Simulation summary

ordered ZnSn0.5Ge0.5S3 (#146) by PET-OMat-S (machine-learned potential) (remark: doubtful: it includes the strain energy of another functional's geometry) -> E_f -0.37 eV per atom
Zr3SiP (#63) by PET-MAD-S 1.6 (machine-learned potential) (remark: doubtful: it relaxed to a cell whose proportions differ from the given one's by over 8%) -> E_f -1.07 eV per atom
Bi8Te3 (#166) by PET-OMAD-S (machine-learned potential) -> E_f -0.11 eV per atom
InAl2C (#194) by AM05 -> E_f 0.03 eV per atom
NbCu (#129) by DFT (LDA) (remark: doubtful: it includes the strain energy of another functional's geometry) -> E_f 0.18 eV per atom
Ni7Al (#139) by MS0 (remark: doubtful: it includes the strain energy of another functional's geometry) -> E_f -0.23 eV per atom
Rh3Ir5 (#119) by DFT-HSE06 (remark: doubtful: it includes the strain energy of another functional's geometry) -> E_f -0.03 eV per atom
Ta2Ir5Co (Amm2) by DFT-r2SCAN -> E_f -0.62 eV per atom
As2Te3 (arsenic telluride) (#12) by rev-vdW-DF2 (remark: doubtful: it relaxed to a cell whose proportions differ from the given one's by over 8%) -> E_f -0.01 eV per atom; vs observed: As2Te3 (monoclinic, C2/m): formation enthalpy = -37.7 kJ/mol (298.15 K)
Mo3Au2 (#139) by MS-B86bl -> E_f 0.14 eV per atom
Al5C3N (#186) by DFT (LDA) -> E_f -0.42 eV per atom
Zn2HgS3 (P1) by DFT-PBEsol -> E_f -0.47 eV per atom